DFT results

When the reaction O2* → 2 O* on Ir(211) precovered with 1.6 hfac per nm² (1.82 nm² cell, hfac: hexafluoroacetylacetonate) is calculated with harmonic transition-state theory on RPBE//rev-vdW-DF2, the log10(kf/s⁻¹) at 200 °C is 13.0, the log10(kf/s⁻¹) at 300 °C is 13.0, the log10(kf/s⁻¹) at 400 °C is 13.0 and the lg(k_rev/s⁻¹) at 300 °C, site-normalised, unit coverages is -5.0.

When a Zn atom (bonded to 4 O at 1.86 to 2.06 Å) in amorphous Ga-Zn oxide (Ga:Zn = 5:1) (defect-free, quenched sample 4) is calculated with r2SCAN with semicore states (remark: such values missed their lab check; a learned potential made the glass), the C_Q(⁶⁷Zn) is -29.2 MHz.

We ran rev-vdW-DF2 on adsorbed SiHCl2 on tetragonal WSi2(112) (Si termination, 12.9 O/nm² preadsorbed) (1.24 nm² cell) (remark: the surface itself rearranges; may include a further rebuilding of the surface) and found that its Bader net charge Q_ads is -0.27 e, its change in work function due to adsorption is -0.11 eV and its ω_max of the adsorbate (harmonic) is 2183 cm^-1.

We ran HISS on interstitial H near the interface of SiO2 on the polar faces of Al0.25Ga0.75N (4.8 Å into the Al0.25Ga0.75N from interface 2, the N face, (000-1), of Al0.25Ga0.75N against SiO2, bonded to 1 N at charge +1, bonded to 3 Al at charge -1) (remark: one site in one model; a metastable level in HSE06; the same calculation in HSE06 missed its lab check) and found that its defect transition level (+1/0) above EV of Al0.25Ga0.75N is 4.35 eV and its defect transition level (0/-1) above EV of Al0.25Ga0.75N is 2.03 eV.